DFT results

r²SCAN, for the best-conducting or the mean polarisation run on Th2CSb (No. 166) finished: lowest plasmon excitation energy (polarization-averaged or polarized along the best-conducting direction) = 14.92 eV